DFT results

We ran DFT-r2SCAN on Pb₅Ge₆C (No. 6) and found that its volume per atom is 25.5 Å³ per atom.
When CoAlGe (No. 129) is calculated with MACE-MPA-0 (machine-learned potential), the bulk modulus K is 138 GPa.
We ran TASK on Ruddlesden-Popper barium orthostannate (No. 139) (+1.5% shear deformation between [110] and [001]) and found that its calculated bandgap is 4.34 eV.
We ran DFT-r2SCAN on NaIn₂I₃ (No. 71) and found that its calculated bandgap is 1.86 eV.
When LuZrN2 (P4/mmm) is calculated with DFT-r2SCAN, the calculated bandgap is 0.00 eV.
When CoPtNi₂Si₄ (No. 6) ([100] axis strained by +2%, remaining dimensions unchanged) is calculated with PET-OMat-S (machine-learned potential), the E_strained − E_unstrained is 4.738 meV/atom and the axial stress under uniaxial loading (tensile positive) is 5.618 GPa.
We ran rSCAN on La₂GeCl₂ (No. 166) and found that its calculated min. direct gap is 0.709 eV.
We ran PBEsol+DMFT on IrRh₆In (No. 123) and found that its calculated bandgap is 0.00 eV.